Simulation summary

crystal & space group & functional & surface energy [J/m2] \\
\hline
intermetallic Ba$_{4}$Cu$_{5}$Ag (0001) & R3m, No. 160 & r2SCAN & 0.25 \\